formula; symmetry; system; functional; remark; result
orthorhombic Cs3TaS2Se2; Fmm2, #42; -1% (001) biaxial strain; HSE06; -; lowest ω_opt(Γ) (< 0 if imaginary) 31.52 cm⁻¹
Cd2Ge2AsP2Sb; C2; -; revTPSS; doubtful: it includes the strain energy of another functional's geometry; E_f 0.0 eV/atom
InGa3Al2N6; P3m1; -; PBEsol; without LO-TO splitting; highest phonon wavenumber at q = 0 (without LO–TO splitting) 785 cm⁻¹
tetragonal CdHg2Zn2S5; I-4m2, #119; -; PBEsol; -; lowest ω_opt(Γ) (< 0 if imaginary) 24.89 cm⁻¹